Simulation summary

| Formula | Symmetry | System | Method | Remark | VBM depth below vacuum [eV] |
|---|---|---|---|---|---|
| Cd2SeTe(11-20) surface | P3m1, No. 156 | 4.4 Å film | DFT-PBE | - | 5.64 |
| ScAlN2 | P3m1 | (11-20) surface, 5.0 Å film | DFT (LDA) | - | 4.39 |
| Si2CGe(11-20) surface | P3m1, No. 156 | 6.8 Å film | DFT-PBE | - | 4.35 |
| hexagonal-diamond Ge | P63/mmc | (11-20) surface, 8.0 Å film, hydrogen-capped | DFT-PBEsol | - | 4.64 |
| LiMnPO4(100) surface | I-4, No. 82 | 9.7 Å film | DFT-PBEsol | - | 5.50 |
| Al2TeSe | R3m, No. 160 | two-dimensional crystal, 3 layers | HSE03 | doubtful | 5.10 |
| WMoS4 | C2/m, No. 12 | two-dimensional crystal, 2 layers | vdW-DF-cx | - | 5.49 |
| InSe(001) surface | Pnnm, No. 58 | 10.3 Å film | HSE06@PBE | - | 5.84 |